Computed values

MnSi2B2O8 in Pnma by r²SCAN+U -> theoretical density 3.32 g/cm^3, energy relative to competing phases 31 meV atom⁻¹
Ga5Ca4As in Pmc21, non-spin-polarized by DFT-r2SCAN -> theoretical density 4.29 g/cm^3, E_coh per atom 3.32 eV/atom, D(E_F) 0.083 per eV per atom
GaHf2O4 in R-3m by DFT-r2SCAN -> theoretical density 7.34 g/cm^3, energy relative to competing phases 374 meV atom⁻¹, E_coh per atom 6.73 eV/atom, D(E_F) 0.13 per eV per atom
PtCoSi in Pnma by DFT-r2SCAN -> theoretical density 12.53 g/cm^3, energy relative to competing phases 77 meV atom⁻¹, E_coh per atom 5.49 eV/atom, D(E_F) 0.37 per eV per atom
Co4LiSi8 in Pm-3m by DFT-r2SCAN -> theoretical density 5.01 g/cm^3, E_coh per atom 4.82 eV/atom, D(E_F) 0.244 per eV per atom
ZrAu2OSe4 in P21/m by r²SCAN+rVV10 -> theoretical density 7.62 g/cm^3, energy relative to competing phases 80 meV atom⁻¹, E_coh per atom 4.40 eV/atom
IrO3 in R-3c by r²SCAN+rVV10 -> theoretical density 9.53 g/cm^3, E_coh per atom 4.69 eV/atom, D(E_F) 0.429 per eV per atom
Co2Mn3Dy in Cmmm by DFT-r2SCAN -> theoretical density 8.02 g/cm^3, energy relative to competing phases 131 meV atom⁻¹, D(E_F) 0.54 per eV per atom
VSc2LiN4 in P21/c, non-spin-polarized by DFT-r2SCAN -> theoretical density 4.14 g/cm^3, E_coh per atom 5.72 eV/atom
RuZn3O5 in Pmma by DFT-r2SCAN -> theoretical density 6.20 g/cm^3, energy relative to competing phases 54 meV atom⁻¹, E_coh per atom 4.20 eV/atom
WIn4O5 in I-4 by DFT-r2SCAN -> theoretical density 6.09 g/cm^3, energy relative to competing phases 132 meV atom⁻¹, E_coh per atom 4.61 eV/atom
Ta2NiO4Se2 in Amm2 by r²SCAN+rVV10 -> theoretical density 7.67 g/cm^3, E_coh per atom 6.32 eV/atom